DFT results

A neutral B interstitial in WCr3 in P4/mmm (32-atom cell) was studied in r²SCAN+rVV10 (remark: doubtful), where its density of states N(E) averaged over approximately EF ± 0.4 eV equals 0.335 states/eV per atom, its spin polarisation in the vicinity of the Fermi level equals -28.70 %, its net μ_spin per cell equals 0.336 Bohr magnetons and its largest atomic spin magnetic moment equals 2.496 Bohr magnetons. Within MS-B86bl, the (001) facet of orthorhombic TaNb₂Si₆ in C222 (13.1 Å film) is found to have a density of states N(E) averaged over approximately EF ± 0.2 eV of 0.590 states/eV per atom. Within DFT-PBEsol, the (112̄0) facet of rhombohedral SrCaNiZn in R3m (4.2 Å film) is found to have a density of states N(E) averaged over approximately EF ± 0.2 eV of 0.435 states/eV per atom. A neutral aluminum-site vacancy (next to 6 Al and 6 Nb) in trigonal Nb₃WAl₂C₂ in P3m1 (32-atom cell) was studied in DFT-r2SCAN, where its mean radial displacement of the defect's first coordination shell (positive outward) equals -0.014 angstrom and its maximum displacement of a host atom from its unrelaxed position equals 0.076 angstrom. The (101̄1) facet of rhombohedral LiSnAs in R3̄m (10.8 Å film) was studied in DFT-r2SCAN, where its ionisation energy equals 3.9 eV. Within DFT (LDA), a rhenium-for-germanium substitution in A15 V₃Ge (1 in 8) is found to have a density of states N(E) averaged over approximately EF ± 0.4 eV of 1.165 states/eV per atom. A neutral Pd vacancy (site 1 of 4) in Pd9CuIn2 in P4/mmm (24-atom cell) was studied in rVV10, where its density of states N(E) averaged over approximately EF ± 0.4 eV equals 0.802 states/eV per atom. orthorhombic Ti₂Ru in Cmcm was studied in DFT-r2SCAN, where its density of states N(E) averaged over approximately EF ± 0.2 eV equals 0.728 states/eV per atom. Sr2TiSnO6 in Fm-3m was studied in DFT-HSE06, where its average volume per atom equals 13 Å3/atom. A tin-for-magnesium substitution (site 1 of 3) in monoclinic Ca₆Mg₅Al in C2/m (1 in 10) was studied in rev-vdW-DF2, where its density of states N(E) averaged over approximately EF ± 0.4 eV equals 0.704 states/eV per atom. Within optB88-vdW, a neutral S vacancy (site 1 of 3) in PdNb2S6 in C2/m (27-atom cell, from the pure elements) (remark: doubtful: it includes the strain energy of another functional's geometry) is found to have a ΔEf of 2.6 eV. A copper-for-nickel substitution in tetragonal Ni₂HfGe₂ in I4/mmm (10% Cu) was studied in rev-vdW-DF2, where its density of states N(E) averaged over approximately EF ± 0.4 eV equals 0.536 states/eV per atom.